Task: estimate the r2SCAN + T-matrix and Boltzmann transport result for the silicon interstitial (Siᵢ) in cubic BN (defect charge +2, concentration 1e20 cm⁻³, carrier-phonon scattering not included) (remark: this method missed its lab check on dopants that give free carriers; the defect's scattering is probably a little low).
Answer: phonon thermal conductivity at 300 K including only the defect's force-constant perturbation and not its mass 246 W/mK

Task: estimate the r2SCAN + T-matrix and Boltzmann transport result for cadmium at the silicon position (CdSi) in β-Si₃N₄ (defects of charge -2, no scattering by free electrons or holes, mean over crystal directions) (remark: this method missed its lab check on dopants that give free carriers; the defect's scattering is probably a little low; this method makes the pure crystal's conductivity far too high).
Answer: κ_ph (T = 300 K, n_def = 1 × 10¹⁷ cm⁻³) 203 W/mK, phononic thermal conductivity at 300 K with 1 × 10¹⁸ defects per cubic centimeter 190 W/mK, lattice thermal conductivity at 300 K for a defect concentration of 1 × 10¹⁹ cm⁻³ 135 W/mK and κ_L at 300 K with 1 × 10²⁰ defects/cm³ 53.6 W/mK

Q: What does HSE06 (partly with r2SCAN force constants) + T-matrix and Boltzmann transport give for carbon at the oxygen position (CO) in corundum-type Ga₂O₃ (1×10²⁰ defects per cm³ in the -1 charge state, 1 unpaired spin each, without phonon-carrier scattering, isotropic average) (remark: the same calculation in r2SCAN missed its lab check on dopants that give free carriers; the defect's scattering is probably a little low; leaves out scattering by the defect's spin or reorientation; the change in the bonds probably reaches beyond the atoms calculated)?
A: The phonon thermal conductivity at 300 K with defect-induced force-constant changes but no mass difference is 13.9 W/mK.

Task: estimate the PBEsol (partly with r2SCAN force constants) + T-matrix and Boltzmann transport result for carbon at the indium position (CIn) in hexagonal InN (1E20 defects/cm3 of charge +1, C relaxes away from the ideal site, no phonon scattering by carriers, direction-averaged) (remark: the same calculation in r2SCAN missed its lab check on dopants that give free carriers; from a small supercell, whose images affect the defect strongly; the host's gap nearly or wholly closes in this functional).
Answer: κ_lat at 300 K with the defects modeled as pure mass disorder 66.1 W/mK

Q: What does HSE06 (partly with r2SCAN force constants) + T-matrix and Boltzmann transport give for cobalt at the zinc position (CoZn) in GaInZnO₄ (R3m, #160) (ordered host lattice, charge-neutral defect with 3 unpaired electron spins, N_defect = 1 x 10^20 cm^-3) (remark: the same calculation in r2SCAN missed its lab check; leaves out scattering by the defect's spin or reorientation; the real, disordered material conducts heat much less well)?
A: The lattice thermal conductivity perpendicular to the c axis at 300 K is 27.8 W/mK and the lattice thermal conductivity along the c axis at 300 K is 17.7 W/mK.

Task: estimate the r2SCAN + T-matrix and Boltzmann transport result for tungsten on a lattice site (WC) in diamond (C) (1E20 defects/cm3 of charge +2, W relaxes away from the ideal site, phonon scattering by carriers not included) (remark: this method missed its lab check on dopants that give free carriers).
Answer: lattice thermal conductivity κ_L at 300 K for a boundary mean free path of 20 nm 56.0 W/mK, lattice thermal conductivity κ_L at 300 K for a boundary mean free path of 100 nm 129 W/mK and lattice thermal conductivity κ_L at 300 K for a boundary mean free path of 1000 nm 202 W/mK

Task: estimate the HSE06 (partly with r2SCAN force constants) + T-matrix and Boltzmann transport result for hydrogen at the selenium position (HSe) in zinc-blende ZnSe (1E20 defects/cm3 of charge +1, H relaxes away from the ideal site, phonon scattering by carriers not included) (remark: the same calculation in r2SCAN missed its lab check on dopants that give free carriers; the defect's scattering is probably a little low).
Answer: lattice thermal conductivity κ_L at 300 K for a boundary mean free path of 20 nm 2.99 W/mK, lattice thermal conductivity κ_L at 300 K for a boundary mean free path of 100 nm 4.83 W/mK and lattice thermal conductivity κ_L at 300 K for a boundary mean free path of 1000 nm 7.14 W/mK

Q: What does r2SCAN + T-matrix and Boltzmann transport give for antimony at the gallium position (SbGa) in alpha-GaN (net charge +1, 1 unpaired e⁻, 1E20 defects/cc, free-carrier scattering omitted) (remark: this method missed its lab check on dopants that give free carriers; the defect's scattering is probably a little low; leaves out scattering by the defect's spin or reorientation)?
A: The lattice thermal conductivity perpendicular to the c axis at 300 K is 65.9 W/mK and the lattice thermal conductivity along the c axis at 300 K is 68.8 W/mK.

Task: estimate the r2SCAN + T-matrix and Boltzmann transport result for the phosphorus interstitial (Pᵢ) in cubic GaAs (defect charge -1, carrier-phonon scattering not included) (remark: this method missed its lab check on dopants that give free carriers; the defect's scattering is probably a little low).
Answer: κ_ph (T = 300 K, n_def = 1 × 10¹⁷ cm⁻³) 42.4 W/mK, phononic thermal conductivity at 300 K with 1 × 10¹⁸ defects per cubic centimeter 41.4 W/mK, lattice thermal conductivity at 300 K for a defect concentration of 1 × 10¹⁹ cm⁻³ 34.6 W/mK, κ_L at 300 K with 1 × 10²⁰ defects/cm³ 18.6 W/mK and lattice thermal conductivity at 300 K for a defect concentration of 1 × 10²¹ cm⁻³ 6.52 W/mK

Task: estimate the r2SCAN + T-matrix and Boltzmann transport result for the palladium interstitial (Pdᵢ) in diamond cubic Si (defect conc. 1E20/cm³, charge 0) (remark: this method missed its lab check; rough, as an atom is too loosely held to be harmonic).
Answer: phonon thermal conductivity at 300 K including only the defect's force-constant perturbation and not its mass 78.9 W/mK

Task: estimate the PBEsol (partly with r2SCAN force constants) + T-matrix and Boltzmann transport result for arsenic at the tellurium position (AsTe) in ZnTe (F4̄3m, #216) (defect charge -1, concentration 1e20 cm⁻³, carrier-phonon scattering not included) (remark: the same calculation in r2SCAN missed its lab check on dopants that give free carriers; the defect's scattering is probably a little low).
Answer: phonon thermal conductivity at 300 K with defect-induced force-constant changes but no mass difference 20.5 W/mK

Task: estimate the HSE06 (partly with r2SCAN force constants) + T-matrix and Boltzmann transport result for cobalt on a lattice site (CoGe) in alpha-Ge (charge 0, 1 unpaired e⁻, defect conc. 1E20/cm³) (remark: the same calculation in r2SCAN missed its lab check; leaves out scattering by the defect's spin or reorientation; from a small supercell, whose images affect the defect strongly).
Answer: lattice thermal conductivity κ_L at 300 K for a boundary mean free path of 20 nm 6.66 W/mK, lattice thermal conductivity κ_L at 300 K for a boundary mean free path of 100 nm 12.2 W/mK and lattice thermal conductivity κ_L at 300 K for a boundary mean free path of 1000 nm 19.3 W/mK

Task: estimate the r2SCAN + T-matrix and Boltzmann transport result for Pd on Mg's site in MgO (Fm-3m) (charge +2, no free-carrier scattering, 1e20 defects/cm³) (remark: this method missed its lab check on dopants that give free carriers; the defect's scattering is probably a little low).
Answer: lattice thermal conductivity κ_L at 300 K for a boundary mean free path of 20 nm 16.3 W/mK, lattice thermal conductivity κ_L at 300 K for a boundary mean free path of 100 nm 24.7 W/mK and lattice thermal conductivity κ_L at 300 K for a boundary mean free path of 1000 nm 32.4 W/mK

Q: What does PBEsol (partly with r2SCAN force constants) + T-matrix and Boltzmann transport give for Hf on Al's site in alpha-Al2O3 (R-3c) (charge -1, no free-carrier scattering, 1e20 defects/cm³, averaged over directions) (remark: the same calculation in r2SCAN missed its lab check on dopants that give free carriers; the defect's scattering is probably a little low; may not be converged in the phonon mesh)?
A: The phonon thermal conductivity at 300 K with defect-induced force-constant changes but no mass difference is 26.5 W/mK.

Q: What does PBEsol (partly with r2SCAN force constants) + T-matrix and Boltzmann transport give for iron at the carbon position (FeC) in 3C-SiC (net charge +3, 3 unpaired e⁻, Fe relaxes off-site to a V-Fe_i-like complex, 1E20 defects/cc, no scattering by free electrons or holes) (remark: the same calculation in r2SCAN missed its lab check on dopants that give free carriers; the defect's scattering is probably a little low; leaves out scattering by the defect's spin or reorientation; may not be converged in the phonon mesh; from a small supercell, whose images affect the defect strongly)?
A: The lattice thermal conductivity κ_L at 300 K for a boundary mean free path of 20 nm is 24.7 W/mK, the lattice thermal conductivity κ_L at 300 K for a boundary mean free path of 100 nm is 45.4 W/mK and the lattice thermal conductivity κ_L at 300 K for a boundary mean free path of 1000 nm is 69.2 W/mK.

Q: What does r2SCAN + T-matrix and Boltzmann transport give for the titanium interstitial (Tiᵢ) in wurtzite AlN (q = +2, S = 2/2, n_def = 1×10²⁰ cm⁻³, without phonon–carrier scattering, orientational average) (remark: this method missed its lab check on dopants that give free carriers; the defect's scattering is probably a little low; leaves out scattering by the defect's spin or reorientation)?
A: The lattice thermal conductivity κ_L at 300 K for a boundary mean free path of 20 nm is 25.0 W/mK, the lattice thermal conductivity κ_L at 300 K for a boundary mean free path of 100 nm is 49.4 W/mK and the lattice thermal conductivity κ_L at 300 K for a boundary mean free path of 1000 nm is 87.3 W/mK.

Q: What does PBEsol (partly with r2SCAN force constants) + T-matrix and Boltzmann transport give for Cu on Sn's site in rutile SnO2 (P42/mnm) (charge -1, 2 unpaired electrons, no free-carrier scattering, 1e20 defects/cm³) (remark: the same calculation in r2SCAN missed its lab check on dopants that give free carriers; the defect's scattering is probably a little low; leaves out scattering by the defect's spin or reorientation)?
A: The lattice thermal conductivity perpendicular to the c axis at 300 K is 28.6 W/mK and the lattice thermal conductivity along the c axis at 300 K is 40.4 W/mK.

Task: estimate the r2SCAN + T-matrix and Boltzmann transport result for the fluorine interstitial (Fᵢ) in zinc-blende GeSi (modeled as ordered, charge state q = +1, no phonon scattering by electrons or holes) (remark: this method missed its lab check on dopants that give free carriers; the real, disordered material conducts heat much less well; rough, as an atom is too loosely held to be harmonic; its structure depends on the supercell's size).
Answer: κ_ph (T = 300 K, n_def = 1 × 10¹⁷ cm⁻³) 127 W/mK, phononic thermal conductivity at 300 K with 1 × 10¹⁸ defects per cubic centimeter 124 W/mK, lattice thermal conductivity at 300 K for a defect concentration of 1 × 10¹⁹ cm⁻³ 109 W/mK, κ_L at 300 K with 1 × 10²⁰ defects/cm³ 60.9 W/mK and lattice thermal conductivity at 300 K for a defect concentration of 1 × 10²¹ cm⁻³ 18.9 W/mK

Q: What does PBEsol (partly with r2SCAN force constants) + T-matrix and Boltzmann transport give for Pb on Zn's site in wurtzite ZnO (P63mc) (neutral, 1e20 defects/cm³, averaged over directions) (remark: the same calculation in r2SCAN missed its lab check)?
A: The κ_lat at 300 K with the defects modeled as pure mass disorder is 28.8 W/mK and the phonon thermal conductivity at 300 K with defect-induced force-constant changes but no mass difference is 28.9 W/mK.

Q: What does HSE06 (partly with r2SCAN force constants) + T-matrix and Boltzmann transport give for hydrogen at the phosphorus position (HP) in zinc-blende BP (F4̄3m, #216) (1E20 defects/cm3, defect charge -1 e, 1 unpaired e⁻, H relaxed away from the ideal site, free-carrier scattering not included) (remark: the same calculation in r2SCAN missed its lab check on dopants that give free carriers; leaves out scattering by the defect's spin or reorientation; from a small supercell, whose images affect the defect strongly)?
A: The lattice thermal conductivity κ_L at 300 K for a boundary mean free path of 20 nm is 25.3 W/mK, the lattice thermal conductivity κ_L at 300 K for a boundary mean free path of 100 nm is 52.1 W/mK and the lattice thermal conductivity κ_L at 300 K for a boundary mean free path of 1000 nm is 90.3 W/mK.

Task: estimate the HSE06 (partly with r2SCAN force constants) + T-matrix and Boltzmann transport result for nitrogen at the oxygen position (NO) in bixbyite In₂O₃ (Ia3̄, #206) (defect charge -1, concentration 1e20 cm⁻³, carrier-phonon scattering not included) (remark: the same calculation in r2SCAN missed its lab check on dopants that give free carriers; the defect's scattering is probably a little low).
Answer: phonon thermal conductivity at 300 K with defect-induced force-constant changes but no mass difference 12.5 W/mK

Task: estimate the r2SCAN + T-matrix and Boltzmann transport result for sulfur at the arsenic position (SAs) in cubic BAs (charge state q = 0, spin S = 1/2) (remark: this method missed its lab check; leaves out scattering by the defect's spin or reorientation).
Answer: κ_ph (T = 300 K, n_def = 1 × 10¹⁷ cm⁻³) 1430 W/mK, phononic thermal conductivity at 300 K with 1 × 10¹⁸ defects per cubic centimeter 1270 W/mK, lattice thermal conductivity at 300 K for a defect concentration of 1 × 10¹⁹ cm⁻³ 636 W/mK, κ_L at 300 K with 1 × 10²⁰ defects/cm³ 170 W/mK and lattice thermal conductivity at 300 K for a defect concentration of 1 × 10²¹ cm⁻³ 56.3 W/mK

Task: estimate the r2SCAN + T-matrix and Boltzmann transport result for phosphorus at the oxygen position (PO) in m-HfO₂ (threefold-coordinated O site, -1 charge state, off-center P, free-carrier scattering neglected, directionally averaged) (remark: this method missed its lab check on dopants that give free carriers; the defect's scattering is probably a little low; the host's anharmonic force constants fit less well than usual).
Answer: κ_ph (T = 300 K, n_def = 1 × 10¹⁷ cm⁻³) 13.0 W/mK, phononic thermal conductivity at 300 K with 1 × 10¹⁸ defects per cubic centimeter 13.0 W/mK, lattice thermal conductivity at 300 K for a defect concentration of 1 × 10¹⁹ cm⁻³ 12.6 W/mK, κ_L at 300 K with 1 × 10²⁰ defects/cm³ 10.1 W/mK and lattice thermal conductivity at 300 K for a defect concentration of 1 × 10²¹ cm⁻³ 5.17 W/mK

Task: estimate the PBEsol (partly with r2SCAN force constants) + T-matrix and Boltzmann transport result for the phosphorus interstitial (Pᵢ) in zinc-blende AlAs (F4̄3m, #216) (defect charge -1, concentration 1e20 cm⁻³, carrier-phonon scattering not included) (remark: the same calculation in r2SCAN missed its lab check on dopants that give free carriers; the defect's scattering is probably a little low; from a small supercell, whose images affect the defect strongly).
Answer: lattice thermal conductivity κ_L at 300 K for a boundary mean free path of 20 nm 5.51 W/mK, lattice thermal conductivity κ_L at 300 K for a boundary mean free path of 100 nm 10.2 W/mK and lattice thermal conductivity κ_L at 300 K for a boundary mean free path of 1000 nm 16.4 W/mK